Simulation summary

We ran rVV10 on GaBr2I (space group P-1, triclinic) and found that its atomic volume is 34.6 Å3/atom. We ran evGW0@r²SCAN on AgInP2Se5S (space group P1, triclinic) and found that its theoretical E_gap is 1.89 eV. We ran PBEsol on HSE06 bands + spin-orbit coupling on LT-TiPtGe and found that its hole mobility at 300 K averaged over x, y and z is 85.59 cm²/Vs, its ⟨μh⟩ in the strained plane (300 K) is 85.59 cm²/Vs and its out-of-plane hole mobility at 300 K (normal to the strain plane) is 85.59 cm²/Vs. When Hg2Zn3S4Se (space group R3m, rhombohedral) is calculated with LDA, the theoretical E_gap is 0.00 eV. When LaMn2Ga2 (space group I4/mmm, tetragonal) is calculated with HSE06 (remark: not the ground state), the formation energy per atom is -0.44 eV/atom. We ran WC on W2CuAl5 (space group P4/mmm, tetragonal) and found that its density of states within about 0.2 eV of the Fermi energy is 0.122 states/eV per atom. We ran MACE-MPA-0+D3(BJ) (machine-learned potential) on CdZn4S2Te3 (space group R3m, rhombohedral) (biaxially strained by -1.6% in the (10-10) plane) and found that its atomic volume is 25.5 Å3/atom. When Co2MnIn (space group Fm-3m, cubic) is calculated with LDA, the density of states within about 0.2 eV of the Fermi energy is 0.693 states/eV per atom, the average Fermi velocity is 1.990 10⁵ m/s, the near-EF spin polarization is 60.79 % and the largest atomic spin magnetic moment is 2.684 μB. When YFCl2 (space group P6_3/mmc, hexagonal) (using the YFBr2 cell parameters) is calculated with B3PW91, the theoretical smallest valence-to-conduction band gap at the same k-point is 6.441 eV. We ran SevenNet-l3i5 (machine-learned potential) on BaPdBi2O6 (space group R3, rhombohedral) and found that its formation energy per atom is -1.24 eV/atom. When SrZn2AgGa (space group I4mm, tetragonal) (using the SrZn2InGa cell parameters) is calculated with r²SCAN-L, the density of states within about 0.2 eV of the Fermi energy is 0.510 states/eV per atom. We ran r2SCAN on Na2PdF3Br (space group Amm2, orthorhombic) and found that its conduction-band effective mass is 0.85 mₑ.